Calculated properties

| formula | space group | system | functional | remark | result |
|---|---|---|---|---|---|
| breakdown of Ru(CH2CHCH2)2 already adsorbed on ruthenium (0001) into Ru(CH2CHCH2)* and CH2CHCH2* | - | - | RPBE//rev-vdW-DF2 | this method puts whole depositions too far uphill | energy of reaction with all species adsorbed separately -0.56 eV |
| Si2CN4 | #41 | As interstitial defect (As_i) | HSE06 | - | r_min(As–C), charge state q = -3 1.99 Å |
| anatase polymorph of TiO2 with 1 O-site vacancy and substitution of 1 Ti by Zn per 8 formula units | - | lowest in energy of the configurations sampled, Cm structure relaxed to zero stress, undistorted anatase axes a ≤ b | PBEsol | not checked against measurements | lattice constant a 3.694 Å; b lattice parameter 3.882 Å; c-axis length 9.941 Å; volume per formula unit 35.63 Å3; greatest deviation of any interaxial angle from 90° 1.3 ° |
| neutral H atom interacting with a neutral Sb atom in vacuum | - | lowest-energy state found, μ > 0 for Sb(δ+) polarity | scalar-relativistic r2SCAN | - | electric dipole moment μ(r = 0.05 Å) -0.24 D; electric dipole moment μ(r = 0.07 Å) -0.19 D; electric dipole moment μ(r = 0.1 Å) -0.19 D; electric dipole moment μ(r = 0.125 Å) -0.22 D; electric dipole moment μ(r = 0.15 Å) -0.22 D; electric dipole moment μ(r = 0.2 Å) -0.22 D |
| amorphous phase of In-Ga-Zn-O with 4:2:3 cation stoichiometry | - | In atom (bonded to 5 O; to 6 O without the defect; 2.46 Å from the defect) at an O vacancy (charge +2; the missing O was bonded to 2 In and 2 Zn; nearest metals Zn at 2.3 Å, In at 2.5 Å, Zn at 2.6 Å, In at 3.1 Å and In at 3.3 Å) | r²SCAN | such values missed their lab check, which had only other elements; a learned potential made the glass | quadrupole coupling constant C_Q of ¹¹⁵In 322 MHz; quadrupolar asymmetry parameter ηQ 0.32 |
| the gas-phase dissociative ionization e⁻ + AlO(OH) → Al(OH) + O⁺ + 2 e⁻ | - | - | CCSD(T)//ωB97X-D3(BJ) | not checked against measurements | 0 K thermochemical threshold energy 17.85 eV |
| a-InGaZnO4 (low density, 5.53 g/cc) | - | O atom (neighbours Zn at 1.91 Å (which has 4 O), Zn at 2.04 Å (5 O), Zn at 2.06 Å (4 O), In at 2.14 Å (6 O)), quenched structure 1, no defects | r2SCAN ΔSCF | not checked against measurements; a learned potential made the glass | O 1s BE shift vs. mean O BE of the defect-free film 0.18 eV |
| lone hafnium adatom on the graphene surface | - | - | r2SCAN+rVV10 | this method missed its lab check on metal adatoms; functionals disagree on its spin | energy of adsorption from the free atom (negative for stable adsorption) -1.602 eV |